First-principles data

ωB97M-V//r2SCAN+rVV10 gives the reaction Al* + NbF5(g) → [1 Nb in Al's place, with 2 F adsorbed]* + AlF3(g) at a top Al atom (originally bonded to 3 O) on clean surface of amorphous Al<sub>2</sub>O<sub>3</sub> (1.11 nm² cell) (remark: not checked against measurements; one patch of a glass that a learned potential made) a conversion reaction energy of -1.60 eV. RPBE//r2SCAN+rVV10 gives the reaction Hf* + WF6(g) → [1 W in Hf's place, with 2 F adsorbed]* + HfF4(g) at a top Hf atom (originally bonded to 5 O) on bare amorphous HfO2 (1.19 nm² cell) (remark: not checked against measurements; one patch of a glass that a learned potential made) a conversion reaction energy of -2.69 eV. r2SCAN+rVV10 predicts that the reaction Ga* + BBr3(g) → [1 B in Ga's place]* + GaBr3(g) at a top Ga atom (originally bonded to 3 O) on bare β-Ga2O3(010) (1.37 nm² cell) (remark: not checked against measurements; the surface is metastable, as it has a lower form) has a conversion reaction energy of -3.02 eV. ωB97M-V//r2SCAN+rVV10 gives the reaction In* + SnCl4(g) → [1 Sn in In's place, with 1 Cl adsorbed]* + InCl3(g) at a top In atom (originally bonded to 5 O) on bare bixbyite In2O3(111) (1.78 nm² cell) (remark: not checked against measurements) a conversion reaction energy of -1.13 eV. rev-vdW-DF2//r2SCAN+rVV10 predicts that the reaction Zn* + MoF6(g) → [1 Mo in Zn's place, with 4 F adsorbed]* + ZnF2(g) at a top Zn atom (originally bonded to 3 O) on clean wurtzite ZnO(10-10) surface (1.34 nm² cell) (remark: not checked against measurements) has a conversion reaction energy of -1.27 eV. RPBE//r2SCAN+rVV10 predicts that the reaction Ti* + 2 BF3(g) → [2 B in Ti's place, with 2 F adsorbed]* + TiF4(g) at a top Ti atom (originally bonded to 5 O) on bare anatase TiO<sub>2</sub>(101) (1.55 nm² cell) (remark: not checked against measurements) has a conversion reaction energy of -0.43 eV. ωB97M-V//r2SCAN+rVV10 gives the reaction Mg* + WCl6(g) → [1 W in Mg's place, with 4 Cl adsorbed]* + MgCl2(g) at a top Mg atom (originally bonded to 5 O) on MgO (100) surface, no adsorbates (1.41 nm² cell) (remark: not checked against measurements) a conversion reaction energy of -2.57 eV.